{"compound": "Ti2Nb2CN", "space_group": "P3m1", "method": "GGA-PBEsol", "volume per atom [Å^3/atom]": 13}
{"compound": "ZrCo3Ge2Si2", "space_group": "Pm", "method": "HSE", "remark": "doubtful: it relaxed to a cell whose proportions differ from the given one's by over 8%", "bulk elastic modulus [GPa]": 155}
{"compound": "LaCrCl2F4", "space_group": "I4/mmm", "system": "-1% biaxial strain in the (001) plane", "method": "PBEsol+DMFT", "largest paramagnetic-state d-shell local moment at long times [Bohr magnetons]": 2.948, "maximum equal-time d-shell moment [Bohr magnetons]": 3.058}
{"compound": "BaYAg4", "space_group": "F-43m", "method": "PET-OMAD-S (machine-learned potential)", "volume per atom [Å^3/atom]": 23}
{"compound": "Ag2TiGaO4", "space_group": "No. 12", "method": "vdW-DF2", "electronic density of states near the Fermi level (within about 0.4 eV) [states/eV per atom]": 0.345}
{"compound": "PdNi7Si8", "space_group": "No. 8", "method": "GFN1-xTB (tight binding)", "remark": "doubtful: it relaxed to a cell whose proportions differ from the given one's by over 8%", "volume per atom [Å^3/atom]": 14}
{"compound": "CuAgSbO3", "space_group": "No. 7", "system": "at 2.5 GPa", "method": "r2SCAN50+SOC", "calculated bandgap energy [eV]": 5.3}
{"compound": "VO2", "space_group": "No. 63", "method": "mBEEF", "highest spin moment of any atom [Bohr magnetons]": 1.831}
{"compound": "Sr3RuO6", "space_group": "No. 12", "method": "MACE-MPA-0 (machine-learned potential)", "volume per atom [Å^3/atom]": 15}
{"compound": "SrMg6Al2", "space_group": "No. 123", "system": "+0.75% biaxial strain in the (001) plane", "method": "r²SCAN", "strain along the (001) plane normal [%]": -0.861}
{"compound": "Sc3Ni2Cu", "space_group": "No. 164", "method": "HISS", "volume per atom [Å^3/atom]": 16}
{"compound": "Tl3AsSe3", "space_group": "No. 160", "system": "+0.75% uniaxial strain along [1-100]", "method": "HSE06@PBE", "calculated smallest direct gap [eV]": 0.745, "experiment": "unstrained Tl3AsSe3 (R3m): band gap 1.3 eV"}
{"compound": "Sc6Sb4SeS", "space_group": "No. 5", "method": "GGA-PBEsol", "electronic density of states near the Fermi level (within about 0.4 eV) [states/eV per atom]": 0.405}
{"compound": "MgSbTe2I", "space_group": "No. 12", "method": "HSE", "volume per atom [Å^3/atom]": 33}
{"compound": "full-Heusler LuNi2Sn", "system": "on the lattice of UNi2Sn", "method": "DFT-LDA", "magnetization M [μB per atom]": 0.0}
{"compound": "CaSiSeO6", "space_group": "P312", "method": "HSE", "remark": "doubtful", "hole effective mass m_h* harmonically averaged over directions [m0]": 5.214}